When Sc2MnS2Se2 (space group P1, no. 1) is calculated with r²SCAN, the atomic volume is 27.2 A^3/atom.
When AlMo2W (space group P4_2/mmc, no. 131) is calculated with r²SCAN+SOC, the atomic volume is 15.2 A^3/atom.
When Al2InMg9 (space group P4/mmm, no. 123) is calculated with GGA-PBEsol, the atomic volume is 21.1 A^3/atom.
When BaLa3Zn2 (space group P4mm) is calculated with AM05, the atomic volume is 31.4 A^3/atom.
When Nb3HfCN3 (space group Pm-3m, no. 221) is calculated with HSE03, the atomic volume is 10.9 A^3/atom.
We ran PET-OMAD-S (machine-learned potential) on Al2Ga3BAs6 (space group P3m1, no. 156) (biaxial ε∥ = +1.6%, (0001) plane) and found that its atomic volume is 21.8 A^3/atom.
We ran r²SCAN on NiLaCa2Sr (space group P4/mmm, no. 123) and found that its atomic volume is 36.5 A^3/atom.
When Cs2GeF2Cl4 (space group I4/mmm, no. 139) is calculated with SevenNet-l3i5 (machine-learned potential), the atomic volume is 30.0 A^3/atom.